Calculated properties

Calculations on the point defect Bᵢ⁰ in Ba4 Nb3 O12 Sc1 (Im3̄m) (40-atom cell, chemical potentials of the pure elements) with DFT (r2SCAN) yield a defect formation energy of 4.2 eV.
With DFT (r2SCAN), we obtain for a neutral Zr-on-Ir antisite in Zr4IrGa (I422) (24-atom cell, from the pure elements) a defect formation energy of 2.7 eV.